[RPBE + defect scattering theory] dinickel silicide (Ni2Si) (space group No. 62), P substituting for Ni (P_Ni), the 4c Ni site whose nearest neighbor is Si at 2.29 Å (remark: not checked against measurements): direction-averaged residual resistivity per atomic percent in the dilute limit = 30.7 μΩ cm per at.%
[PBEsol ΔSCF on r2SCAN+rVV10 geometries] clean (0001) surface of cobalt, surface Co atom (bonded to 9 Co, and to 2 F of the adsorbate; 0.1 Å above the adsorbate-free surface's top heavy atom) beside reacted F2 (split into 2 × F (on Co)), coverage 1.19 per nm² (remark: its lab check passed, but had no case like this; other products may be lower; about the mean of a spin-split line): Co 2p3/2 CLS relative to the substrate component = -0.21 eV
[DFT (LDA)] rock-salt MgO with 5 Be for Mg in 16 formula units, one quasi-random cell, stress-free, space group P1, pseudocubic axes a ≤ b ≤ c, single domain at 0 K and fixed strain (remark: the same calculation in r2SCAN+rVV10 missed its lab check; r2SCAN+rVV10 misses the rise in permittivity seen in real (Be,Mg)O films): lowest principal value of the static dielectric constant κ = 9.30, intermediate principal static relative permittivity = 10.2, largest principal component of the total (electronic + ionic) static dielectric tensor = 13.2
[r2SCAN ΔSCF on r2SCAN+rVV10 geometries] clean (110) surface of molybdenum, surface Mo atom (bonded to 10 Mo, and to Cl and Si of the adsorbate; 0.1 Å above the adsorbate-free surface's top heavy atom) beside the adsorbed product of the step SiH2Cl* → SiH2* + Cl* (earlier: SiH2Cl2 dissociates at its bond to Cl), coverage 0.89 per nm² (remark: its lab check passed, but had no case like this; the product may have lower forms): molybdenum 3d5/2 electron binding energy below the Fermi level after calibration against a single experimental peak = 227.87 eV, Mo 3d5/2 CLS relative to the substrate component = -0.03 eV, Mo 3d5/2 core-level shift excluding final-state screening, relative to the same line of the substrate = 0.08 eV, Mo 3d5/2 XPS shift due to final-state effects, measured from the substrate's own peak = -0.11 eV
[r2SCAN-D4/SMD//B3LYP-D4] the aqueous cleavage of the Si-N bond of Si(NH2)3-NH2 (a cluster model of silicon nitride) by HF with H3O⁺, 3 further explicit waters, etchant at 1 mol/L, its parts already together, associative path (remark: this method missed its lab check): product-complex free energy at 25 °C, referenced to the free reactants = -214.3 kJ mol⁻¹
[HSE06-D3(BJ)//r2SCAN+rVV10] amorphous Al2O3 with 7.2 OH per nm², reaction Mo(C6H6)2 → Mo(C6H6)* + C6H6, 1.11 nm² cell (remark: r2SCAN+rVV10 missed its lab check on barriers; a higher saddle may lie on the way; a lower path may exist; a structure isn't fully relaxed; one patch of a glass that a learned potential made; the slab has a lower form): transition-state level, with the zero of energy at the separated reactants = 0.81 eV
[DFT (LDA)] polar orthorhombic (Pca21) HfO2 with Ba on 3.12% of the cation sites and compensating vacancies on 1.56% of the O sites, (001) film at 0% biaxial strain, one quasi-random Hf31BaO63 cell, lowest unconstrained path found for polarization reversal in 32 formula units (remark: not checked against measurements): polarization switching barrier = 35.8 meV per formula unit
[r2SCAN+SOC + Boltzmann transport] B2 RhZn (remark: the same calculation in r2SCAN missed its lab check): resistivity due to electron-phonon scattering at 295 K = 5.04 μΩ·cm, resistivity due to electron-phonon scattering at 373 K = 6.46 μΩ·cm, resistivity due to electron-phonon scattering at 673 K = 11.8 μΩ·cm
[r2SCAN+rVV10] amorphous Si3N4 surface with 4.3 NH2 nm⁻² and 4.3 NH nm⁻², reaction N-H* + HfCl4 → N-HfCl3* + HCl at a full inhibitor layer of 1,2,4-triazole (bound by triazole + NH2* → C2H2N3* + NH3; 3.4 per nm²), less one molecule per cell,, 1.16 nm² cell (remark: an unconfirmed saddle; one patch of a glass that a learned potential made; the slab has a lower form): Bader charge of the reacting H atom at the transition state = 0.33 e, Bader charge of the reacting Hf atom at the transition state = 2.48 e, Bader charge of the reacting Cl atom at the transition state = -0.34 e
[optB88-vdW//rev-vdW-DF2] atomic Co adlayer on Si-terminated CoSi2(111), 1.12 nm² cell (remark: not checked against measurements; lies above a mixture of thinner and denser layers in rev-vdW-DF2): integral formation energy per adsorbate at 10.8 nm⁻², Co(s) reference = 0.26 eV
[r2SCAN+rVV10 with PBEsol's Born charges and ε∞] perovskite compound SrTiO3, (001) film at +0.5% biaxial strain, space group Ima2, pseudocubic axes a ≤ b, single domain at 0 K and fixed strain (remark: this method missed its lab check; a very soft mode makes the permittivity uncertain normal to the film; the cell is polar, so this may be a frozen ferroelectric's response; its symmetry isn't settled; omits the quantum motion that keeps real SrTiO3 non-polar): average static dielectric constant = 341, static relative permittivity along the film normal = 468, static relative permittivity along the a axis = 277, εb(0) = 277, static relative permittivity along the c axis = 468
[DFT (PBEsol)] B20 CoSi (space group P213), Y on Co's site (remark: not checked against measurements): ΔE^f (hydrostatic, ΔV/V0 = -1.5%) = 450 meV, ΔE^f (hydrostatic, ΔV/V0 = +1.5%) = -438 meV, formation energy relative to the unstrained crystal at -2% biaxial strain in the (001) plane = 730 meV, formation energy relative to the unstrained crystal at +2% biaxial strain in the (001) plane = -722 meV, strain-induced shift in formation energy, uniaxial stress along [100], ε = -1% = 129 meV, strain-induced shift in formation energy, uniaxial stress along [100], ε = +1% = -129 meV